First-principles data

vacancy-ordered double perovskite Cs2PdI6 by PBEsol => Hill shear modulus 5.54 GPa, E_VRH 14.46 GPa, single-crystal elastic constant C11 16.39 GPa, single-crystal elastic constant C12 10.43 GPa, single-crystal elastic constant C44 8.37 GPa, ν (Hill average) 0.306